Simulation summary

- zinc-blende GaAs (space group F-43m, cubic), O-vacancy pair (O_As–V_As), M_tot = 1 μ_B at q = +1, M_tot = 0 μ_B at q = 0, metastable state at q = +1: HISS (remark: one charge is never the lowest (negative U); such values missed their lab check) photon energy of vertical emission on electron capture at charge +1, if radiative 0.68 eV, vertical optical transition energy for hole ionization at q = +1 1.04 eV
- monoclinic ZrO2 (space group P21/c), N on O's site next to Ti on Zr's site, charge 0, spin 1/2, on the O site with 3 Zr at a mean 2.09 Å, about C1 symmetry, nucleus: Zr with 6 O at 2.05 to 2.25 Å and 1 N at 2.18 Å, 2.18 Å from the atom with the most spin: hybrid DFT (HSE06) (remark: this charge is never the stable one) local spin population from Voronoi analysis 0.003 electrons, s-orbital spin population in the atom's PAW sphere -0.002 electrons, atomic d spin population ρ_d (PAW sphere) -0.003 electrons, atomic f spin population ρ_f (PAW sphere) 0.001 electrons
- Si(100)-(2×1), with one Cl on each dimer atom, etch step (*Ge)(*Si)SiCl2 + Cl(g) → (*Ge)SiCl3 + *Si• (Cl• breaking the Si-Si back bond; once the site has reacted with 1 Cl2; Ge in place of one of the site's Si neighbours), 1.18 nm² cell: rev-vdW-DF2//r2SCAN+rVV10 (remark: not checked against measurements; includes the strain of a crowded layer; other bonds change too; without the halogen atom's spin-orbit coupling) reaction energy from separated reactants to product -2.03 eV
- H interstitial in 4:1:1 (In:Sn:Zn) amorphous In-Sn-Zn oxide, simulation cell of 150 atoms, sample ID 5, Fermi level at the conduction band bottom, energies vs. ½H2: hybrid DFT (HSE06) (remark: a learned potential made the glass; the activation energy is too high, to judge by measurements on In-Ga-Zn oxides) ΔE_f(min) + ΔE_m(long-range) for charge state +1 -0.28 eV
- elementary step CH3CH2OH* → CH2CH2OH* + H* on I-covered Mo(110) with 5.3 preadsorbed I atoms per nm², in-plane cell area 1.12 nm²: optB88-vdW//rev-vdW-DF2 (remark: the same calculation in rev-vdW-DF2 missed its lab check on clean surfaces' barriers; the layer rearranges into a higher form than its reference, and a lower one may exist; the barrier may be too high, as the path starts above the reactants' lowest state) activation energy (E_a) relative to the adsorbed reactant state 1.24 eV
- ScCl3 on a ScSi(010) surface terminated by both Sc and Si atoms (indexed with c < a < b): rev-vdW-DF2 change in zero-point energy upon adsorption 0.03 eV, net atoms-in-molecules (AIM) charge of the adsorbate -0.72 e, work-function difference between the surface with and without the adsorbate, one adsorbate per 1.16 nm² 0.65 eV, highest harmonic wavenumber of the adsorbate 334 1/cm
- the aqueous oxidation of the Ge-Ge bond of Ge(GeH3)(OH)2-GeH3 (a cluster model of germanium) by peracetic acid, 3 further explicit waters, etchant at 1 mol/L, multistep oxidation: ωB97M-V/SMD//B3LYP-D4 (remark: this method missed its lab check; B3LYP-D4 and ωB97M-V disagree, so the saddle may be misplaced; probably too high, as this functional overestimates saddles with a long O-O bond; ωB97M-V's barriers for Ge and SiGe are far above those from measured etch rates) maximum Gibbs energy rise from the reactants or any minimum to a later transition state at 25 °C 102.5 kJ/mol, log₁₀(k_TST/s⁻¹) per bond (25 °C, [etchant] = 1 M) -5.2, log10 of the bimolecular Eyring rate constant per bond (L mol⁻¹ s⁻¹, 25 °C, dilute limit) -5.2
- N vacancy near the interface of pseudomorphic Al0.5Ga0.5N on GaN(0001), interface 1: Ga-polar GaN(0001) against Al0.5Ga0.5N, site 4.2 Å into GaN with 4 Ga neighbours: TASK (remark: one site in one model; the same calculation in HSE06 missed its lab check) defect transition level (+1/0) above E_V of GaN 2.69 eV, defect transition level (0/-1) above E_V of GaN 2.72 eV
- ligand exchange reaction [GeCl(H2O)2]⁺ + Cl⁻ → [GeCl2(H2O)] + H2O in water: r2SCAN-D4/SMD//B3LYP-D4 with 12 explicit outer waters (remark: the same calculation in ωB97M-V/SMD missed its lab check; the method's mean absolute error on like measurements is 2.9 log units) lg K for complex formation at 25 °C -1.4
- Si0.5Ge0.5(100) with Si–OH and Ge–H on every dimer, alternating sides along the dimer row, Mo atom (in F6Mo; bonded to 6 F, and to Ge of the surface) of reacted MoF6 (split into F5Mo (on Ge) and F (on Si)), at a coverage of 0.82/nm²: HSE06 ΔSCF on r2SCAN+rVV10 geometries (remark: its lab check passed, but had no case like this; one random arrangement of the alloy; its calibration, in a metal, may not carry over; other products may be lower; less sure, as electrons probably drifted into a level that the hole pulls down; functionals disagree widely; less sure for a transition metal in a compound) Mo 3d5/2 core ionization energy (relative to the vacuum level of the surface with no adsorbate, calibrated using one experimental peak) 236.95 eV
- atomic Bi on a single SnS2 sheet (1T polytype, isolated adatom): r2SCAN+rVV10 (remark: this method missed its lab check on metal adatoms; may depend on the cell and k-mesh) E_b of the adatom relative to the free atom (negative = bound) -0.855 eV
- β-Si3N4 (space group P63/m, hexagonal), Hf-O pair (Hf_Si–O_i), M_tot = 1 μ_B at q = -1, M_tot = 0 μ_B at q = -2, metastable state at q = -2: DFT (r2SCAN) (remark: one charge is never the lowest (negative U); such barriers missed their lab check, and real ones can be far lower) electron capture barrier E_b (classical, CCD, initial charge state q = -1) 0.50 eV, Marcus barrier for conduction-band electron capture by the -1 charge state 0.87 eV, E_b (Marcus), hole capture, q = -2 0.06 eV
- α-Al2O3(0001) (hydroxylated, bridging OH: 15.3 nm⁻²), band of the bend of OH bonded to Hf (one mode per cell) at the reacting site after the step O-H* + O-Hf(OH)3* → (O)2Hf(OH)2* + H2O (earlier: HfCl4 binds at O-H and loses Cl as HCl, then H2O replaces the grafted group's Cl with OH, releasing HCl (three times)), in-plane cell area of 1.4 nm²: r2SCAN+rVV10 (remark: such values missed their lab check in r2SCAN+rVV10; the product may have lower forms) harmonic vibrational frequency 459 1/cm, harmonic wavenumber ν̃ of the deuterated analogue (D instead of H) 342 1/cm
- polar Pca2_1 HfO2(111) slab between the (0001) faces of two ruthenium electrodes shorted together, 6 cation planes thick, hcp Ru strained to fit the film, abrupt single-domain model, polarization counted from cubic fluorite, with 1/2 N added for each outermost cation at its top interface, polarized toward the top interface, planes counted from the interface that the polarization points away from: r2SCAN+rVV10 (remark: not checked against measurements) average cation Bader charge in cation layer 1 2.57 e, average cation Bader charge in cation layer 2 2.66 e, average cation Bader charge in cation layer 3 2.66 e, average cation Bader charge in cation layer 4 2.66 e, average cation Bader charge in cation layer 5 2.66 e, average cation Bader charge in cation layer 6 2.58 e
- clean copper (100) surface, reaction SiH2Cl2 → SiH2Cl* + Cl* (dissociative adsorption), A = 1.01 nm² per surface cell: transition-state theory on r2SCAN+rVV10 (remark: this method missed its lab check on barriers) lg(k/s⁻¹), adsorbed state → TS, at 100 °C 10.0, lg(k/s⁻¹), adsorbed state → TS, at 200 °C 10.6, lg(k/s⁻¹), adsorbed state → TS, at 300 °C 11.0, lg(k/s⁻¹), adsorbed state → TS, at 400 °C 11.2
- (100) face of ZnCl2 in the δ phase, ligand transfer Cl* + Hacac → acac* + HCl, which hands acac to a top Zn atom (originally bonded to 4 Cl), surface area of 1.82 nm² per cell: r2SCAN+rVV10 (remark: the product has a lower form) ΔZPE of reaction (separated reactants → separated products) -0.15 eV